DFT results

DFT-PBEsol gives BaLaCu2As2 [P-3m1] a density of electronic states g(E) within roughly 0.2 eV on either side of the Fermi level of 0.612 states/eV per atom, a G_VRH of 45.21 GPa, a Young's modulus (Voigt–Reuss–Hill average) of 113.1 GPa, an elastic constant C11 of 152.7 GPa, an elastic constant C12 of 50.17 GPa and an elastic constant C13 of 42.28 GPa. mBEEF predicts that Bi2YLa [#166] has a density of electronic states g(E) within roughly 0.2 eV on either side of the Fermi level of 0.125 states/eV per atom.